DFT results

Compound, Space group, System, Theory, Density of states within about 0.4 eV of the Fermi level [states/eV per atom]
orthorhombic Mo3WNb2, "Cmmm, #65", "neutral Nb_W center, supercell size: 36 atoms", OFR2, 0.561
triclinic Sn4Si4C3Ge5, "P1, #1", "Bi_Ge center (site 1 of 5), 1/10 substitution", GGA-PBEsol, 0.170
rhombohedral Al4NiLaGe2, "R-3m, #166", "neutral V_La center, supercell size: 32 atoms", r2SCAN+rVV10, 0.325
hexagonal Sn3Pd2RuMg3, "P-62m, #189", "Bi_Sn center, 1/9 substitution", GGA-PBEsol, 0.406
monoclinic InLa2SrN, "P2/m, #10", "Ga_In center, 1/6 substitution", r2SCAN+SOC, 0.501
NbPt6Ga, P4/mmm, "neutral Pt-on-Ga antisite, 32-atom cell", MS-B86bl, 0.541
cubic ZnIr2Zr, "Fm-3m, #225", "Ru_Ir center, 1/16 substitution", GGA-PBEsol, 0.193
tetragonal In3WTi4, "P4/mmm, #123", "neutral V_In center (13-fold site), supercell size: 32 atoms", HISS, 0.449
tetragonal RuTaBaAs2, "I-4m2, #119", "Si_As center, 1/10 substitution", r2SCAN+SOC, 0.449
Sr4Fe3IrSi4, P-4m2, "neutral Fe vacancy (site 1 of 3), 24-atom cell", HSE06, 0.514
hexagonal ReUB3, "P63/mmc, #194", "Zr_U center, 1/6 substitution", HISS, 0.153
tetragonal InNbMg2, "P4/mmm, #123", "neutral V_In center, supercell size: 32 atoms", AM05, 0.491